Simulation summary

compound  symmetry  case  method  remark  result
MgIr2Ge2  Pmmn  -  r2SCAN+rVV10+SOC  -  volume 16.2 Å³/atom
Ge  R-3m  -  DFT (PBEsol)  -  density of states within about 0.2 eV of the Fermi level 0.465 states/eV per atom; mean Fermi velocity 14.21 10⁵ m/s
Sr2Mn4GaSi3  Amm2  -  hybrid DFT (HSE06)  -  magnetic moment 1.45 μB/atom
ScNi2Ga  Cmcm  -  DFT (PBEsol)  -  density of states within about 0.2 eV of the Fermi level 0.568 states/eV per atom
CrAu3  P6_3/mmc  ferromagnetic alignment  BLYP  -  magnetic moment 1.08 μB/atom
Al6BAs7  R3m  -  hybrid DFT (HSE06)  doubtful: it includes the strain energy of another functional's geometry  formation energy -0.46 eV/atom
Mg3S2Se  R3m  -  DFT (r2SCAN)  -  formation energy -1.59 eV/atom
W4Ni  I4/m  ε_biax = -1% in the (001) plane  MEAM (force field)  doubtful: it relaxed to a cell whose proportions differ from the given one's by over 8%  energy relative to the unstrained cell 4.192 meV/atom; mean in-plane stress, positive in tension -4.645 GPa
Ag5PO4F2  Amm2  -  DFT (r2SCAN)  -  volume 13.8 Å³/atom
Ca2InGaN2  P4mm  -  SevenNet-0 (machine-learned potential)  -  elastic constant C44 25.24 GPa; Poisson's ratio (Hill average) 0.300; longitudinal speed of sound in a polycrystal 4.677 km/s; transverse speed of sound in a polycrystal 2.502 km/s; elastic Debye temperature 320.4 K
L12 CrPt3  Pm-3m  +1.5% biaxial strain in the (110) plane  DFT (PBEsol)  -  density 18.06 g/cm³; mean distance to the nearest neighbour 2.699 Å; shortest distance from Pt to its first shell of neighbours 2.699 Å; longest distance from Pt to its first shell of neighbours 2.770 Å; strain normal to the (110) plane -1.102 %
BaZn2O3  Immm  -  SevenNet-0 (machine-learned potential)  without LO-TO splitting  highest zone-center phonon 505 cm-1
TiCo2PtAl2  Amm2  -  PBEsol+DMFT  -  calculated band gap 0.00 eV
Sn5Te6  R-3m  -  MACE-MPA-0 (machine-learned potential)  doubtful: it includes the strain energy of another functional's geometry  formation energy -0.29 eV/atom
HfTaSe4  P-3m1  -  DFT-LDA  -  density of states within about 0.2 eV of the Fermi level 0.424 states/eV per atom
Sr2ScRuO6  P4/mmm  P4/mmm-ordered, unlike-pair fraction 67%  DFT (r2SCAN)  -  volume 12.7 Å³/atom